DFT results

Q: What does DD-PBE0 on HSE06 geometries give for Al_La in A-La2O3 (charge +1, spin 1/2, about Cs symmetry, nucleus: La with 7 O at 2.34 to 2.80 Å, 2.8 Å from the atom with the most spin, mean of 2 alike) (remark: the isotropic part lacks core polarization)?
A: The isotropic ¹³⁹La hyperfine coupling a is -10.3 MHz and the axial ¹³⁹La hyperfine coupling b (A∥ = a + 2b) is -1.00 MHz.